{"compound": "wurtzite BeO", "space_group": "P63mc", "system": "interstitial H, charge +1, atom: Be with 4 O at 1.59 to 1.72 Å and 3 Be at 2.16 Å, 1.8 Å from the defect", "method": "DFT-r2SCAN", "Bader charge of Be (ground state) [e]": 1.71, "change in the Bader charge of Be (from the perfect crystal) [e]": -0.01}